DFT results

Task: estimate the r2SCAN meta-GGA result for AgTa<sub>3</sub> (Cmmm, orthorhombic).
Answer: real permittivity ε′ at 633 nm -12 and dielectric loss factor ε″ at 633 nm wavelength 20

Task: estimate the r2SCAN meta-GGA result for CrMo<sub>2</sub>W<sub>6</sub> (Fmmm, orthorhombic).
Answer: real permittivity ε′ at 633 nm 2.7 and dielectric loss factor ε″ at 633 nm wavelength 27

Q: What does r2SCAN meta-GGA give for Cu<sub>4</sub>Ge<sub>3</sub>MgSr<sub>2</sub> (P-4m2, tetragonal)?
A: The real permittivity ε′ at 633 nm is -6.0 and the dielectric loss factor ε″ at 633 nm wavelength is 11.

Task: estimate the r2SCAN meta-GGA result for GdNiSb2 (P4/nmm).
Answer: real permittivity ε′ at 633 nm -2.3 and dielectric loss factor ε″ at 633 nm wavelength 11

Task: estimate the r2SCAN+rVV10 result for Ca4YSe5 (I4/mmm).
Answer: real permittivity ε′ at 633 nm 3.4 and dielectric loss factor ε″ at 633 nm wavelength 0.51

Q: What does r2SCAN meta-GGA give for Fe<sub>5</sub>Pt (Cmmm, orthorhombic)?
A: The real permittivity ε′ at 633 nm is -5.5 and the dielectric loss factor ε″ at 633 nm wavelength is 20.

Task: estimate the r2SCAN meta-GGA result for Au8Al (I4/mmm).
Answer: real permittivity ε′ at 633 nm -13 and dielectric loss factor ε″ at 633 nm wavelength 4.4

Q: What does r2SCAN meta-GGA give for Ag<sub>4</sub>BaZn<sub>2</sub> (I4/mmm, tetragonal)?
A: The real permittivity ε′ at 633 nm is -9.7 and the dielectric loss factor ε″ at 633 nm wavelength is 21.

Q: What does r2SCAN meta-GGA give for BaAg3Sn (I4mm)?
A: The real permittivity ε′ at 633 nm is -1.7 and the dielectric loss factor ε″ at 633 nm wavelength is 21.

Task: estimate the r2SCAN meta-GGA result for Ag<sub>2</sub>AuY<sub>3</sub> (P-3m1, trigonal).
Answer: real permittivity ε′ at 633 nm -3.9 and dielectric loss factor ε″ at 633 nm wavelength 6.0

Task: estimate the r2SCAN meta-GGA result for Al<sub>5</sub>MgPt<sub>6</sub> (C2/m, monoclinic).
Answer: real permittivity ε′ at 633 nm -7.8 and dielectric loss factor ε″ at 633 nm wavelength 13

Task: estimate the r2SCAN meta-GGA result for MgAu4In (Cmmm).
Answer: real permittivity ε′ at 633 nm -17 and dielectric loss factor ε″ at 633 nm wavelength 9.7

Task: estimate the r2SCAN meta-GGA result for Ir<sub>3</sub>Ni (R-3m, rhombohedral).
Answer: real permittivity ε′ at 633 nm -24 and dielectric loss factor ε″ at 633 nm wavelength 31

Q: What does r2SCAN meta-GGA give for Ca2YAu2 (P4/mbm)?
A: The real permittivity ε′ at 633 nm is -11 and the dielectric loss factor ε″ at 633 nm wavelength is 14.

Task: estimate the r2SCAN meta-GGA result for W2Pd3Pt (Pmm2).
Answer: real permittivity ε′ at 633 nm 6.1 and dielectric loss factor ε″ at 633 nm wavelength 28

Task: estimate the r2SCAN meta-GGA result for FePd<sub>6</sub>Rh (P4/mmm, tetragonal).
Answer: real permittivity ε′ at 633 nm -15 and dielectric loss factor ε″ at 633 nm wavelength 28